Computed values

| Crystal | Space group | Functional | Result |
|---|---|---|---|
| rubidium gold oxide (RbAuO) | I4/mmm | DFT (r2SCAN) | me* (DOS) 1.0 m0; effective density of states for electrons at T = 300 K 2.6e+19 cm⁻³; energy difference between the first and second conduction bands 0.77 eV; effective mass of holes 6.8 m0; hole DOS effective mass 8.0 m0; effective density of states in the valence band at 300 K 5.7e+20 cm⁻³ |
| zinc chromium fluoride (ZnCrF₆) | R3̄ | r2SCAN+U | me* (DOS) 8.0 m0; effective density of states for electrons at T = 300 K 5.7e+20 cm⁻³; ΔE to next CB (same spin) 2.65 eV; absolute energy difference between the majority- and minority-spin conduction band edges 1.57 eV; effective mass of holes 7.8 m0; hole DOS effective mass 11 m0 |
| trigonal silver fulminate (AgCNO) | R3̄ | DFT (r2SCAN) | me* (DOS) 5.7 m0; effective density of states for electrons at T = 300 K 3.5e+20 cm⁻³; energy difference between the first and second conduction bands 0.00 eV; effective mass of holes 5.2 m0; hole DOS effective mass 12 m0; effective density of states in the valence band at 300 K 1e+21 cm⁻³ |
| C₂₁H₁₅F₂NO | P2₁ | r2SCAN+rVV10 | me* (DOS) 11 m0; effective density of states for electrons at T = 300 K 9.2e+20 cm⁻³; energy difference between the first and second conduction bands 0.00 eV; effective mass of holes 18 m0; hole DOS effective mass 12 m0; effective density of states in the valence band at 300 K 1e+21 cm⁻³ |
| K-Na-Bi compound KNa₂Bi | Fm3̄m | r2SCAN+rVV10 | me* (DOS) 0.066 m0; effective density of states for electrons at T = 300 K 4.2e+17 cm⁻³; energy difference between the first and second conduction bands 2.34 eV; effective mass of holes 0.84 m0; hole DOS effective mass 1.6 m0; effective density of states in the valence band at 300 K 4.9e+19 cm⁻³ |
| C₈H₈INO₄S | P1̄ | r2SCAN+rVV10 | me* (DOS) 8.9 m0; effective density of states for electrons at T = 300 K 6.6e+20 cm⁻³; energy difference between the first and second conduction bands 0.07 eV; hole DOS effective mass 18 m0; effective density of states in the valence band at 300 K 1.8e+21 cm⁻³; energy separation between the two highest valence bands 0.09 eV |
| cesium potassium osmium oxide (Cs₃KOs₂O₈) | P3̄m1 | DFT (r2SCAN) | me* (DOS) 5.3 m0; effective density of states for electrons at T = 300 K 3e+20 cm⁻³; ΔE to next CB (same spin) 0.01 eV; effective mass of holes 21 m0; hole DOS effective mass 17 m0; effective density of states in the valence band at 300 K 1.7e+21 cm⁻³ |
| cesium gadolinium magnesium selenide (CsGdMgSe₃) | Cmcm | r2SCAN+rVV10 | me* (DOS) 15 m0; effective density of states for electrons at T = 300 K 1.5e+21 cm⁻³; ΔE to next CB (same spin) 0.00 eV; effective mass of holes 1.5 m0; hole DOS effective mass 2.5 m0; effective density of states in the valence band at 300 K 9.7e+19 cm⁻³ |
| La₇VO₇Se₅ | Cmcm | DFT (r2SCAN) | me* (DOS) 6.8 m0; effective density of states for electrons at T = 300 K 4.5e+20 cm⁻³; ΔE to next CB (same spin) 0.00 eV; absolute energy difference between the majority- and minority-spin conduction band edges 0.81 eV; effective mass of holes 13 m0; hole DOS effective mass 5.7 m0 |
| erbium actinium scandium oxide (ErAc₂ScO₆) | P2₁/c | DFT (r2SCAN) | me* (DOS) 1.2 m0; effective density of states for electrons at T = 300 K 3.3e+19 cm⁻³; energy difference between the first and second conduction bands 0.16 eV; effective mass of holes 3.6 m0; hole DOS effective mass 6.0 m0; effective density of states in the valence band at 300 K 3.7e+20 cm⁻³ |
| Bi₂ClF₅ | Immm | DFT (r2SCAN) | me* (DOS) 0.72 m0; effective density of states for electrons at T = 300 K 1.5e+19 cm⁻³; energy difference between the first and second conduction bands 1.17 eV; effective mass of holes 0.96 m0; hole DOS effective mass 1.8 m0; effective density of states in the valence band at 300 K 6e+19 cm⁻³ |
| rubidium silver bismuth bromide (RbAgBiBr₆) | C2 | r2SCAN+rVV10 | me* (DOS) 11 m0; effective density of states for electrons at T = 300 K 8.8e+20 cm⁻³; ΔE to next CB (same spin) 2.95 eV; effective mass of holes 6.6 m0; hole DOS effective mass 4.9 m0; effective density of states in the valence band at 300 K 2.7e+20 cm⁻³ |
| stannous tungstate | P2₁/c | DFT (r2SCAN) | me* (DOS) 5.7 m0; effective density of states for electrons at T = 300 K 3.4e+20 cm⁻³; energy difference between the first and second conduction bands 0.00 eV; effective mass of holes 1.8 m0; hole DOS effective mass 4.2 m0; effective density of states in the valence band at 300 K 2.2e+20 cm⁻³ |
| ZnTa4Te4Se4 | F-43m | r2SCAN+rVV10 | me* (DOS) 2.9 m0; effective density of states for electrons at T = 300 K 1.2e+20 cm⁻³; energy difference between the first and second conduction bands 0.20 eV; effective mass of holes 0.67 m0; hole DOS effective mass 1.5 m0; effective density of states in the valence band at 300 K 4.8e+19 cm⁻³ |
| magnesium chromate | C2/m | DFT (r2SCAN) | me* (DOS) 6.9 m0; effective density of states for electrons at T = 300 K 4.6e+20 cm⁻³; energy difference between the first and second conduction bands 0.01 eV; effective mass of holes 6.7 m0; hole DOS effective mass 11 m0; effective density of states in the valence band at 300 K 8.6e+20 cm⁻³ |
| KMoO₃F | P2₁/m | DFT (r2SCAN) | me* (DOS) 16 m0; effective density of states for electrons at T = 300 K 1.5e+21 cm⁻³; energy difference between the first and second conduction bands 0.00 eV; effective mass of holes 12 m0; hole DOS effective mass 25 m0; effective density of states in the valence band at 300 K 3.2e+21 cm⁻³ |
| lithium indium protactinium bromide (LiInPaBr₆) | P3̄1c | r2SCAN+rVV10 | me* (DOS) 16 m0; effective density of states for electrons at T = 300 K 1.5e+21 cm⁻³; ΔE to next CB (same spin) 0.00 eV; absolute energy difference between the majority- and minority-spin conduction band edges 0.41 eV; hole DOS effective mass 17 m0; effective density of states in the valence band at 300 K 1.8e+21 cm⁻³ |
| lithium tin bromide (Li₂SnBr₄) | C2/m | r2SCAN+rVV10 | me* (DOS) 0.48 m0; effective density of states for electrons at T = 300 K 8.5e+18 cm⁻³; energy difference between the first and second conduction bands 1.12 eV; effective mass of holes 0.85 m0; hole DOS effective mass 3.1 m0; effective density of states in the valence band at 300 K 1.3e+20 cm⁻³ |
| CeB₂O₄Cl | P1̄ | r2SCAN+U | me* (DOS) 29 m0; effective density of states for electrons at T = 300 K 3.9e+21 cm⁻³; ΔE to next CB (same spin) 0.00 eV; absolute energy difference between the majority- and minority-spin conduction band edges 0.85 eV; hole DOS effective mass 17 m0; effective density of states in the valence band at 300 K 1.7e+21 cm⁻³ |
| AgMg(CO3)2 | P-1 | DFT (r2SCAN) | me* (DOS) 16 m0; effective density of states for electrons at T = 300 K 1.5e+21 cm⁻³; ΔE to next CB (same spin) 4.13 eV; effective mass of holes 3.9 m0; hole DOS effective mass 5.9 m0; effective density of states in the valence band at 300 K 3.6e+20 cm⁻³ |
| perovskite CaCrO₃ | - | r2SCAN+U | me* (DOS) 9.9 m0; effective density of states for electrons at T = 300 K 7.8e+20 cm⁻³; ΔE to next CB (same spin) 0.00 eV; effective mass of holes 4.9 m0; hole DOS effective mass 12 m0; effective density of states in the valence band at 300 K 9.8e+20 cm⁻³ |
| BaMg₃(P₂O₇)₂ | P2₁/c | DFT (r2SCAN) | me* (DOS) 0.50 m0; effective density of states for electrons at T = 300 K 9e+18 cm⁻³; energy difference between the first and second conduction bands 1.23 eV; effective mass of holes 8.0 m0; hole DOS effective mass 11 m0; effective density of states in the valence band at 300 K 9.2e+20 cm⁻³ |
| C₁₅H₁₂N₂O₄S | P1̄ | r2SCAN+rVV10 | me* (DOS) 12 m0; effective density of states for electrons at T = 300 K 1.1e+21 cm⁻³; energy difference between the first and second conduction bands 0.00 eV; effective mass of holes 2.9 m0; hole DOS effective mass 4.3 m0; effective density of states in the valence band at 300 K 2.2e+20 cm⁻³ |
| PrCrTeO₆ | P3̄1c | r2SCAN+U | me* (DOS) 0.82 m0; effective density of states for electrons at T = 300 K 1.9e+19 cm⁻³; ΔE to next CB (same spin) 0.05 eV; effective mass of holes 7.4 m0; hole DOS effective mass 7.5 m0; effective density of states in the valence band at 300 K 5.2e+20 cm⁻³ |